DFT results

Calculations on a N atom occupying an O lattice site (N$_{\mathrm{O}}$) in monoclinic perovskite bismuth scandium oxide (Wyckoff position 8f (0.16, 0.46, 0.37), at the chemical potential limit most favorable to the defect) with r2SCAN with HSE06 band edges yield a formation energy (E$_F$ = E$_g$/2) of 3.38 eV.
Calculations on interstitial Te in Mg4TeSe3 [R3m] (in the growth that favours it most) with r2SCAN+rVV10 with HSE06 band edges (remark: further charges may be stable) yield a formation energy (E$_F$ = E$_g$/2) of 2.16 eV.
Calculations on a La-on-Ba antisite defect (La$_{\mathrm{Ba}}$) in ZnLa$_2$BaS$_5$ [I4/mcm, tetragonal] (optimal growth conditions for forming the defect) with r2SCAN with HSE06 band edges yield a formation energy (E$_F$ = E$_g$/2) of -0.05 eV.
With r2SCAN with HSE06 band edges, we obtain for the F vacancy (V$_{\mathrm{F}}$) in scandium(III) fluoride [Pm$\bar{3}$m, cubic] (optimal growth conditions for forming the defect) a formation energy (E$_F$ = E$_g$/2) of -1.45 eV.
With r2SCAN with HSE06 band edges, we obtain for a Fe atom occupying an Y lattice site (Fe$_{\mathrm{Y}}$) in diyttrium trisulfide [Pnma, orthorhombic] (4c site (0.01, 0.25, 0.19), most favorable growth conditions for this defect) a formation energy (E$_F$ = E$_g$/2) of 1.58 eV.
Calculations on the Sr self-interstitial (Sr$_{\mathrm{i}}$) in AlSr$_3$P$_3$ [Cmce, orthorhombic] (optimal growth conditions for forming the defect) with r2SCAN+rVV10 with HSE06 band edges (remark: further charges may be stable) yield a formation energy (E$_F$ = E$_g$/2) of 2.40 eV.
With r2SCAN with HSE06 band edges, we obtain for Pr on Ca's site in aragonite CaCO3 [Pnma] (in the growth that favours it most) (remark: further charges may be stable) a formation energy (E$_F$ = E$_g$/2) of 0.06 eV.
With r2SCAN+rVV10 with HSE06 band edges, we obtain for the K self-interstitial (K$_{\mathrm{i}}$) in CdKSb [P4/nmm, tetragonal] (optimal growth conditions for forming the defect) a formation energy (E$_F$ = E$_g$/2) of 1.10 eV.
Calculations on a Mg atom occupying an Al lattice site (Mg$_{\mathrm{Al}}$) in Al$_2$CaBa$_2$As$_4$ [C2/m, monoclinic] (optimal growth conditions for forming the defect) with r2SCAN+rVV10 with HSE06 band edges yield a formation energy (E$_F$ = E$_g$/2) of 0.08 eV.
Calculations on the H vacancy (V$_{\mathrm{H}}$) in C$_{17}$H$_{17}$ClN$_2$O$_3$ [P$\bar{1}$, triclinic] (Wyckoff position 2i (0.14, 0.57, 0.31), chemical potentials set by the decomposition products) with r2SCAN+rVV10 with HSE06 band edges (remark: further charges may be stable) yield a formation energy (E$_F$ = E$_g$/2) of 1.29 eV.
With r2SCAN with HSE06 band edges, we obtain for the S vacancy (V$_{\mathrm{S}}$) in Al$_2$Ag$_2$TeS$_3$ [C2, monoclinic] (4c site (0.25, 0.29, 0.7), most favorable growth conditions for this defect) a formation energy (E$_F$ = E$_g$/2) of 1.61 eV.
Calculations on a Cl-on-O antisite defect (Cl$_{\mathrm{O}}$) in cubic antiperovskite Na$_3$OCl (optimal growth conditions for forming the defect) with r2SCAN with HSE06 band edges yield a formation energy (E$_F$ = E$_g$/2) of 0.53 eV.
With r2SCAN with HSE06 band edges, we obtain for an interstitial Li atom (Li$_{\mathrm{i}}$) in tungstia [P2$_1$/c, monoclinic] (optimal growth conditions for forming the defect) a formation energy (E$_F$ = E$_g$/2) of -1.14 eV.
Calculations on a Si atom occupying a Sb lattice site (Si$_{\mathrm{Sb}}$) in NdBa$_2$SbO$_6$ [R$\bar{3}$, rhombohedral] (optimal growth conditions for forming the defect) with r2SCAN with HSE06 band edges (remark: further charges may be stable) yield a formation energy (E$_F$ = E$_g$/2) of 2.11 eV.
Calculations on Ge on Si's site in hexagonal WSi2 [P6222] (in the growth that favours it most) with r2SCAN with HSE06 band edges yield a formation energy (E$_F$ = E$_g$/2) of 0.74 eV.
With r2SCAN with HSE06 band edges, we obtain for the S vacancy (V$_{\mathrm{S}}$) in Al$_2$Ag$_2$SeS$_3$ [C2, monoclinic] (4c site (0.25, 0.27, 0.7), most favorable growth conditions for this defect) a formation energy (E$_F$ = E$_g$/2) of 1.96 eV.